DFT results

Q: What does GGA-PBE give for tetragonal Cu2AlGaSe4 [I-4, No. 82]?
A: The a is 5.660 angstrom and the lattice parameter c is 11.21 angstrom.

Q: What does r2SCAN+D3(BJ) give for monoclinic BiSbSeTe2 [C2/m, No. 12]?
A: The a is 20.55 angstrom, the b is 4.247 angstrom, the lattice parameter c is 7.372 angstrom, the density ρ is 6.913 g cm⁻³, the average nearest-neighbor distance is 2.996 angstrom and the β angle of the conventional unit cell is 96.80 deg.

Q: What does GGA-PBE give for a substitutional S impurity at the Se site in a sheet of GeSe (1 in 18)?
A: The a is 3.960 angstrom, the b is 4.264 angstrom, the thickness t measured between outermost atomic centres is 2.656 angstrom, the ⟨d⟩ from the doped site to its 3 NNs is 2.482 angstrom and the per-atom area change ΔA/A0 is -0.261 %.

Task: estimate the GGA-PBE result for Cd substituting for Pt in PtAsCu6 [Fm-3m] (1 in 4).
Answer: a 7.518 angstrom, ⟨d⟩ from the doped site to its 12 NNs 2.696 angstrom and ΔV_atom/V_atom 1.263 %

Task: estimate the r²SCAN result for a substitutional Cl impurity at the F site in wurtzite LiF (1 in 18).
Answer: a 3.119 angstrom, lattice parameter c 4.848 angstrom, ⟨d⟩ from the doped site to its 4 NNs 2.246 angstrom and ΔV_atom/V_atom 4.390 %

Task: estimate the GGA-PBEsol result for a substitutional Ge impurity at the N site (site 1 of 4) in monoclinic YSc2N3 [P2/m, No. 10] (16.7% Ge).
Answer: a 5.713 angstrom, b 3.268 angstrom, lattice parameter c 8.843 angstrom, ⟨d⟩ from the doped site to its 6 NNs 2.733 angstrom and ΔV_atom/V_atom 12.07 %

Task: estimate the GGA-PBE result for tetragonal PbSiC2 [P-4m2, No. 115].
Answer: a 3.386 angstrom and lattice parameter c 4.915 angstrom

Task: estimate the GGA-PBE result for a substitutional Ni impurity at the Co site (site 2 of 2) in hexagonal TaWCo6 [P-6m2, No. 187] (5.56% Ni).
Answer: a 5.133 angstrom, lattice parameter c 4.132 angstrom, ⟨d⟩ from the doped site to its 12 NNs 2.556 angstrom and ΔV_atom/V_atom 0.272 %

Q: What does PBE+D3(BJ) give for a substitutional Al impurity at the Ga site (site 2 of 3) in trigonal InGa3S4 [P3m1, No. 156] (1 in 12)?
A: The a is 3.651 angstrom, the lattice parameter c is 15.72 angstrom, the ⟨d⟩ from the doped site to its 4 NNs is 2.353 angstrom and the ΔV_atom/V_atom is -0.071 %.

Q: What does GGA-PBE give for Ge substituting for Sb in GaAlAsSb [Pmm2] (under -3% of biaxial strain in the (001) plane ({001} on the underlying tetragonal axes), 1 in 8)?
A: The a is 4.103 angstrom, the b is 4.110 angstrom, the lattice parameter c is 6.109 angstrom, the ⟨d⟩ from the doped site to its 4 NNs is 2.453 angstrom and the ΔV_atom/V_atom is -0.557 %.

Q: What does GGA-PBEsol give for a substitutional Mo impurity at the Nb site (3-fold site) in trigonal Ta2NbN3 [P3, No. 143] (1 in 6)?
A: The a is 5.183 angstrom, the lattice parameter c is 5.781 angstrom, the ⟨d⟩ from the doped site to its 3 NNs is 2.014 angstrom and the ΔV_atom/V_atom is -0.283 %.

Task: estimate the GGA-PBE result for tetragonal HfCoNiSi2 [I-4m2, No. 119].
Answer: a 3.737 angstrom, lattice parameter c 9.706 angstrom, density ρ 8.629 g cm⁻³, average nearest-neighbor distance 2.383 angstrom and minimum nearest-neighbour distance 2.258 angstrom

Q: What does GGA-PBE give for Se substituting for P in zinc-blende InP [F-43m] (1 in 16)?
A: The a is 6.000 angstrom, the ⟨d⟩ from the doped site to its 4 NNs is 2.761 angstrom and the ΔV_atom/V_atom is 2.075 %.

Task: estimate the GGA-PBE result for orthorhombic CaCdZn [Ima2, No. 46].
Answer: a 4.778 angstrom, b 8.006 angstrom, lattice parameter c 7.544 angstrom, density ρ 5.015 g cm⁻³, average nearest-neighbor distance 2.866 angstrom and minimum nearest-neighbour distance 2.642 angstrom

Q: What does GGA-PBEsol give for a substitutional Zr impurity at the Ta site in cubic Ta3Pb [Pm-3n, No. 223] (1 in 24)?
A: The a is 5.321 angstrom, the ⟨d⟩ from the doped site to its 14 NNs is 3.120 angstrom and the ΔV_atom/V_atom is 0.685 %.

Q: What does GGA-PBE give for monoclinic Al4Te2SeS [Pm, No. 6] (under +0.5% of biaxial strain in the (100) plane (on the ordered crystal's own axes))?
A: The a is 6.127 angstrom, the b is 3.997 angstrom and the lattice parameter c is 9.571 angstrom.